Within DFT (r2SCAN), Pb3O4 in P42/mbc is found to have a magnetic moment of 0.00 μB/atom.
monoclinic Na8InGa17(N3)8N18 in Pm was studied in DFT (r2SCAN), where its magnetic moment equals 0.00 μB/atom.
tetragonal CdZnSe2 in I-42d was studied in r²SCAN+rVV10, where its magnetic moment equals 0.00 μB/atom.
Mo3ReC4 in P-6m2 was studied in DFT (r2SCAN), where its magnetic moment equals 0.00 μB/atom.
hexagonal ZrCoGe in P-62m was studied in DFT (r2SCAN), where its magnetic moment equals 0.00 μB/atom.
orthorhombic HoVB4 in Cmmm was studied in DFT (r2SCAN) (remark: 4f moments left out), where its magnetic moment equals 0.00 μB/atom.
Ca3As2F4 in Pmm2 was studied in DFT (r2SCAN), where its magnetic moment equals 0.00 μB/atom.
rhombohedral W2Be2SiC4 in R-3m was studied in hybrid DFT (HSE06), where its magnetic moment equals 0.00 μB/atom.
Within r²SCAN+rVV10, Ag3AuGa4Te8 in Pc is found to have a magnetic moment of 0.00 μB/atom.
orthorhombic Ga2SbAs in Pmn2_1 was studied in r²SCANh, where its magnetic moment equals 0.00 μB/atom.
trigonal ZnBe2Te3 in P3m1 was studied in r²SCAN+rVV10, where its magnetic moment equals 0.00 μB/atom.
Within DFT (r2SCAN), monoclinic ZnGaGeN3 in P2_1 is found to have a magnetic moment of 0.00 μB/atom.